First-principles data

r2SCAN+rVV10 run on Na2SnF6 in P42/mnm finished: frequency of the lowest Γ-point optical mode = 11 cm⁻¹, highest Γ-point phonon frequency including LO–TO splitting = 610 cm⁻¹
r2SCAN+rVV10 run on Ba2BiCl in R-3m finished: frequency of the lowest Γ-point optical mode = 74 cm⁻¹, highest Γ-point phonon frequency including LO–TO splitting = 142 cm⁻¹
r2SCAN+rVV10 run on Li2TiF6 in P42/mnm finished: frequency of the lowest Γ-point optical mode = 63 cm⁻¹, highest Γ-point phonon frequency including LO–TO splitting = 724 cm⁻¹